| compound | space group | method | result |
|---|---|---|---|
| Ti2ZnSb3 | P-4m2 | PET-OMAD-S (machine-learned potential) | shear modulus (Hill average) 57.36 GPa; Young's modulus (Hill average) 143.9 GPa; elastic constant C11 149.1 GPa; elastic constant C12 81.54 GPa; elastic constant C13 60.11 GPa; elastic constant C33 175.4 GPa |
| orthorhombic Pd₄Al₃ | Immm | PET-OMAD-S (machine-learned potential) | volume 14.4 Å³ per atom |